crystal	space group	theory	effective mass of electrons [mₑ]
tetragonal Ag₂GaBO₄	I4̄, tetragonal	r2SCAN	0.33
cubic Cs₃TbF₆ (cesium terbium fluoride)	Fm3̄m, cubic	r2SCAN	0.49
monoclinic FeRuP₄ (iron ruthenium phosphide)	P2/m, monoclinic	r2SCAN	1.20
hexagonal RbNiH₃ (rubidium nickel hydride)	P6₃/mmc, hexagonal	r2SCAN	0.84
orthorhombic ScOBr (scandium oxide bromide)	Pmmn, orthorhombic	r²SCAN+rVV10	1.80
tetragonal Mg₆ZnFeO₈ (magnesium zinc iron oxide)	P4/mmm, tetragonal	r²SCAN+U	0.37
BaAgGaF6	P312	r2SCAN	0.59
orthorhombic RbTl₃Br₄ (rubidium thallium bromide)	Cmmm, orthorhombic	r²SCAN+rVV10	0.38